Simulation summary

With HSE06, we obtain for a pair made of Ti incorporated on the Si sublattice and a F interstitial (Ti$_{\mathrm{Si}}$–F$_{\mathrm{i}}$) in 4H-SiC [P6$_3$mc, hexagonal] (ground-state configuration in each charge state) (remark: not checked against measurements) a ΔE$_f$ (q = -1, E$_F$ = E$_{VBM}$) at a hydrostatic volume change ΔV/V$_0$ = -1.5% of 307 meV, a ΔE$_f$ (q = -1, E$_F$ = E$_{VBM}$) at a hydrostatic volume change ΔV/V$_0$ = +1.5% of -298 meV, a formation energy at -2% (001) biaxial strain relative to the unstrained crystal, charge state -1, Fermi level at the valence band maximum of 652 meV, a formation energy at +2% (001) biaxial strain relative to the unstrained crystal, charge state -1, Fermi level at the valence band maximum of -832 meV, an E$_{form}$(ε = -1%) − E$_{form}$(ε = 0), uniaxial σ ∥ [100], q = -1, E$_F$ = E$_V$, lowest-energy orientation of 69 meV and an E$_{form}$(ε = +1%) − E$_{form}$(ε = 0), uniaxial σ ∥ [100], q = -1, E$_F$ = E$_V$, lowest-energy orientation of -188 meV.